Calculated properties

We ran TM on LiBaBi [#129] and found that its theoretical energy gap is 0.19 eV.
We ran hybrid DFT (HSE06) on the La₃P₂S(11-20) surface [#164] (slab thickness = 8.4 Å) and found that its theoretical energy gap is 0.00 eV.
We ran DFT (LDA) on a (110)-cut slab of Sr₂MgZn (approximately 8 Å thick, with In on the outermost Mg sites) and found that its theoretical energy gap is 0.00 eV.
We ran hybrid DFT (HSE06) on HfNiP [#194] and found that its theoretical energy gap is 0.00 eV.
We ran BEEF-vdW on Zr₄C₂NO [#65] and found that its theoretical energy gap is 0.00 eV.
When KCdFBr₂ [#11] is calculated with HSEsol, the theoretical energy gap is 4.35 eV.
When AgAu₃Hg₄SeS₃ [#1] is calculated with r2SCANh, the theoretical energy gap is 1.10 eV.
When a (0001)-cut slab of Zr₃In (approximately 10 Å thick, with Pb on the outermost In sites) is calculated with DFT (PBEsol), the theoretical energy gap is 0.00 eV.